{"formula": "GaInPtYb", "sg": "Pnma, No. 62", "case": "(001) surface", "xc": "r2SCAN", "remark": "on (001), next to Ga and Yb", "H2 dissociation barrier starting from the gas-phase molecule at the r2SCAN level [eV]": 0.04, "r²SCAN barrier height ΔE‡ for dissociating adsorbed H2 [eV]": 0.18, "energy of the H2 dissociation transition state with the r2SCAN functional [eV]": 0.04}
{"formula": "zircon-type lutetium orthovanadate", "sg": "I4_1/amd, No. 141", "case": "(100) surface", "xc": "r²SCAN+rVV10", "ionization potential [eV]": 7.69}